First-principles data

[r2SCAN+rVV10] wurtzite AlN with Zn on 8.33% of the cation sites and Hf on 8.33% of the cation sites, stress-free, one quasi-random Al40Zn4Hf4N48 cell: ECN of N = 3.9, mean bond length around N = 1.911 Å